Simulation summary

DFT (r2SCAN) predicts that Ag6MgS4 (P42/nmc, #137) has a silver 4d occupation number per atom of 9.8, a DOS-weighted average of E − E_VBM over occupied Ag 4d states of -3.62 eV, a sulfur 3p occupation number per atom of 5.1 and a DOS-weighted average of E − E_VBM over occupied S 3p states of -3.14 eV.

r2SCAN+rVV10 gives As4Cs2GeMg3 (C222, #21) a cesium 5p occupation number per atom of 6.0, a DOS-weighted average of E − E_VBM over occupied Cs 5p states of -8.69 eV, a germanium 4s occupation number per atom of 1.3, a DOS-weighted average of E − E_VBM over occupied Ge 4s states of -8.94 eV, a germanium 4p occupation number per atom of 2.6 and an arsenic 4s occupation number per atom of 1.8.

DFT (r2SCAN) predicts that InPdPtY (P-3m1, #164) has an yttrium 4d occupation number per atom of 1.9, an occupied Y 4d band centre relative to EF of -2.67 eV, a palladium 4d occupation number per atom of 9.3, an occupied Pd 4d band centre relative to EF of -3.12 eV, a platinum 5d occupation number per atom of 9.0 and an occupied Pt 5d band centre relative to EF of -3.27 eV.

DFT (r2SCAN) gives AgAlTa (P21/m, #11) a tantalum 5d occupation number per atom of 4.1, an occupied Ta 5d band centre relative to EF of -1.85 eV, a silver 4d occupation number per atom of 9.8, an occupied Ag 4d band centre relative to EF of -5.26 eV, an aluminum 3p occupation number per atom of 2.4 and an occupied Al 3p band centre relative to EF of -3.20 eV.

DFT (r2SCAN) predicts that MgAg5 (Cmmm) has a silver 4d occupation number per atom of 9.9 and an occupied Ag 4d band centre relative to EF of -4.97 eV.

DFT (r2SCAN) predicts that Ba3YNb2O9 (P-3m1) has a barium 5p occupation number per atom of 5.9, an occupied Ba 5p band centre relative to EF of -14.10 eV, an yttrium 4d occupation number per atom of 1.3, an occupied Y 4d band centre relative to EF of -5.60 eV, a niobium 4d occupation number per atom of 2.7 and an occupied Nb 4d band centre relative to EF of -6.14 eV.

DFT (r2SCAN) gives PdCuAg (Cmcm) a palladium 4d occupation number per atom of 9.5, an occupied Pd 4d band centre relative to EF of -2.41 eV, a copper 3d occupation number per atom of 9.8, an occupied Cu 3d band centre relative to EF of -2.36 eV, a silver 4d occupation number per atom of 9.9 and an occupied Ag 4d band centre relative to EF of -4.67 eV.

DFT (r2SCAN) gives TlSn(SO4)2 (R-3) a thallium 6s occupation number per atom of 2.0, a DOS-weighted average of E − E_VBM over occupied Tl 6s states of -3.89 eV, a thallium 6p occupation number per atom of 0.4, a DOS-weighted average of E − E_VBM over occupied Tl 6p states of -5.38 eV, a tin 5s occupation number per atom of 1.3 and a DOS-weighted average of E − E_VBM over occupied Sn 5s states of -5.42 eV.

r2SCAN+rVV10 gives BeBr6Sn2 (C2/c, #15) a tin 5s occupation number per atom of 1.9, a DOS-weighted average of E − E_VBM over occupied Sn 5s states of -4.76 eV, a tin 5p occupation number per atom of 1.5, a bromine 4p occupation number per atom of 5.3 and a DOS-weighted average of E − E_VBM over occupied Br 4p states of -1.91 eV.

DFT (r2SCAN) predicts that Ag2Ca4O (I4/mmm, #139) has a silver 4d occupation number per atom of 9.9, an occupied Ag 4d band centre relative to EF of -5.26 eV, an oxygen 2p occupation number per atom of 5.4 and an occupied O 2p band centre relative to EF of -4.75 eV.

r2SCAN+rVV10 gives C22H30N2O12 (P-1) a carbon 2p occupation number per atom of 2.6, a DOS-weighted average of E − E_VBM over occupied C 2p states of -5.23 eV, a hydrogen 1s occupation number per atom of 0.6, a DOS-weighted average of E − E_VBM over occupied H 1s states of -6.08 eV, an oxygen 2p occupation number per atom of 4.8 and a DOS-weighted average of E − E_VBM over occupied O 2p states of -3.82 eV.

DFT (r2SCAN) predicts that Ag3GaZn4 (P4/mmm, #123) has a silver 4d occupation number per atom of 9.9, an occupied Ag 4d band centre relative to EF of -5.48 eV, a zinc 3d occupation number per atom of 10, an occupied Zn 3d band centre relative to EF of -7.92 eV, a gallium 4s occupation number per atom of 1.4 and an occupied Ga 4s band centre relative to EF of -6.29 eV.

DFT (r2SCAN) gives Zr3Pd12Al (P4/mmm) a zirconium 4d occupation number per atom of 2.8, an occupied Zr 4d band centre relative to EF of -3.34 eV, a palladium 4d occupation number per atom of 9.3, an occupied Pd 4d band centre relative to EF of -3.29 eV, an aluminum 3p occupation number per atom of 1.9 and an occupied Al 3p band centre relative to EF of -4.08 eV.

DFT (r2SCAN) predicts that As4Bi6NaO20 (P-1, #2) has a bismuth 6s occupation number per atom of 1.7, an occupied Bi 6s band centre relative to EF of -7.83 eV, a bismuth 6p occupation number per atom of 1.3, an occupied Bi 6p band centre relative to EF of -3.49 eV, an arsenic 4s occupation number per atom of 0.5 and an occupied As 4s band centre relative to EF of -8.31 eV.

DFT (r2SCAN) predicts that B3IrU (P63/mmc, #194) has a uranium 6d occupation number per atom of 2.8, an occupied U 6d band centre relative to EF of -4.65 eV, a uranium 5f occupation number per atom of 2.8, an occupied U 5f band centre relative to EF of -1.19 eV, an iridium 5d occupation number per atom of 7.6 and an occupied Ir 5d band centre relative to EF of -4.15 eV.

r2SCAN+rVV10 predicts that AsBa2BiCd (Cmc21, #36) has a bismuth 6p occupation number per atom of 4.8, a DOS-weighted average of E − E_VBM over occupied Bi 6p states of -1.42 eV, an arsenic 4s occupation number per atom of 1.8, a DOS-weighted average of E − E_VBM over occupied As 4s states of -9.95 eV, an arsenic 4p occupation number per atom of 4.8 and a DOS-weighted average of E − E_VBM over occupied As 4p states of -1.76 eV.